Crystal; Symmetry; Theory; Result
orthorhombic Mo3WNb2; Cmm2; DFT-HSE06; density of states within about 0.2 eV of the Fermi level 0.455 states/eV per atom
orthorhombic RhCsFrF5; Pmmm; DFT-HSE06; "hole mass (harmonic mean over directions) 5.764 m_e; shear modulus (Hill average) 13.29 GPa; Young's modulus (Hill average) 33.65 GPa; highest zone-centre vibration of the computed cell 523.6 cm⁻¹; Poisson's ratio (Hill average) 0.266; longitudinal speed of sound in a polycrystal 2.895 km/s"